Compound, Case, Functional, Remark, Result
adsorbate-free cubic-phase TaN(100) with structural distortion, "O atom (bonded to H and C, and to Ta of the surface) of intact adsorbed CF3COOH, 0.65 nm⁻² coverage", r²SCAN+rVV10, "the thin slab distorts; the surface is metastable, as it has a lower form", r(O-H) 0.97 Å; r(O-C) 1.52 Å; O–Ta(surf) bond length 2.41 Å; vertical offset Δz from the highest non-H atom of the pre-adsorption surface 1.5 Å
clean β-Ga2O3(010) surface, "surface O atom (bonded to H and 2 Ga; 0.1 Å below the adsorbate-free surface's top heavy atom) beside reacted HCOOH (split into CHO2 (on Ga) and H (on O)), 0.73 nm⁻² coverage", r²SCAN+rVV10, "the surface is metastable, as it has a lower form; other products may be lower", r(O-H) 0.96 Å; shortest O-Ga bond distance 1.87 Å; longest O-Ga bond distance 1.99 Å
hydroxylated (001) face of monoclinic-phase HfO2 bearing 7.6 bridging OH groups per square nanometer, "surface O atom (bonded to H and 2 Hf, and to Ti of the adsorbate; 0.1 Å above the adsorbate-free surface's top heavy atom) beside the adsorbed product of the step O-H* + Ti(OiPr)4 → O-Ti(OiPr)3* + iPrOH, 0.95 nm⁻² coverage", r²SCAN+rVV10, the product may have lower forms, r(O-H) 0.96 Å; shortest O-Hf bond distance 2.18 Å; longest O-Hf bond distance 2.33 Å; O–Ti(ads) bond length 2.11 Å
pristine hexagonal La2O3(0001), "O atom (bonded to H and C, and to La of the surface) of intact adsorbed acetic acid, 0.83 nm⁻² coverage", r²SCAN+rVV10, "at best metastable, as a reacted form is lower", r(O-H) 0.97 Å; r(O-C) 1.48 Å; O–La(surf) bond length 2.58 Å; vertical offset Δz from the highest non-H atom of the pre-adsorption surface 1.9 Å
"Si(100)-2×1 surface saturated with H–Si–Si–OH dimers, all oriented the same way within a row", "surface O atom (bonded to H and Si, and to Ta of the adsorbate; donating an H bond to O; 0.1 Å below the adsorbate-free surface's top heavy atom) beside intact adsorbed TaF5, 0.85 nm⁻² coverage", r²SCAN+rVV10, "the surface is metastable, as it has a lower form", r(O-H) 0.99 Å; r(O-Si) 1.74 Å; O–Ta(ads) bond length 2.16 Å; hydrogen-bond distance from the donated H to the O acceptor 1.83 Å
OH-terminated α-cristobalite SiO2(101) bearing 4.9 single Si–OH groups per square nanometer, "surface O atom (bonded to H and Si, and to Zr of the adsorbate; 0.1 Å above the adsorbate-free surface's top heavy atom) beside the adsorbed product of the step O-Zr(NMe2)3* + O → O-Zr(NMe2)2(NMeCH2)* + OH (earlier: Zr(NMe2)4 binds at O-H and loses NMe2 as HNMe2), 0.61 nm⁻² coverage", r²SCAN+rVV10, the product may have lower forms, r(O-H) 0.97 Å; r(O-Si) 1.65 Å; O–Zr(ads) bond length 2.55 Å
"bixbyite-phase Y2O3(111) after hydroxylation, with 3.1 OH/nm² in bridging positions", "surface O atom (bonded to H and 3 Y; 0.7 Å below the adsorbate-free surface's top heavy atom) beside reacted acetylacetone (enol) (split into C5H7O2 (on Y) and H (on O)), 0.52 nm⁻² coverage", r²SCAN+rVV10, other products may be lower, r(O-H) 0.96 Å; shortest O-Y bond distance 2.34 Å; longest O-Y bond distance 2.49 Å
"AlN(0001), with three F for every four top Al atoms", "O atom (bonded to H and C, and to Al of the surface; donating an H bond to F) of intact adsorbed EtOH, coverage 1.00 per nm²", r²SCAN+rVV10, the slab has an unscreened polarization field; a bond of the surface opens, r(O-H) 0.99 Å; r(O-C) 1.48 Å; O–Al(surf) bond length 1.84 Å; hydrogen-bond distance from the donated H to the F acceptor 1.66 Å; vertical offset Δz from the highest non-H atom of the pre-adsorption surface 0.1 Å
"clean In2O3(111) (bixbyite, space group Ia-3)", "surface O atom (bonded to H and 3 In; 0.1 Å above the adsorbate-free surface's top heavy atom) beside reacted HCl (split into Cl (on In) and H (on O)), 0.56 nm⁻² coverage", r²SCAN+rVV10, other products may be lower, r(O-H) 0.96 Å; shortest O-In bond distance 2.28 Å; longest O-In bond distance 2.33 Å
hydroxylated (001) face of anatase-phase TiO2 bearing 4.7 terminal OH groups per square nanometer, "surface O atom (bonded to H and Ti, and to Al of the adsorbate; donating an H bond to O; level with the adsorbate-free surface's top heavy atom) beside intact adsorbed AlMe2Cl, 0.78 nm⁻² coverage", r²SCAN+rVV10, "the real surface's full reconstruction is left out; at best metastable, as a reacted form is lower", r(O-H) 1.02 Å; r(O-Ti) 1.87 Å; O–Al(ads) bond length 1.88 Å; hydrogen-bond distance from the donated H to the O acceptor 1.48 Å